DFT (PBE) run on MgO in Fm-3m, (110) surface, 8.9 Å film finished: electron affinity (EA) = 2.3 eV [measured: MgO (Fm-3m): electron affinity 1 eV]
revPBE run on ordered Hf₀.₇₅Zr₀.₂₅O₂ in Pmm2, Sc replacing Hf (site 1 of 2), 1 out of 6 (remark: doubtful: it includes the strain energy of another functional's geometry) finished: ΔE_sub = 2.6 eV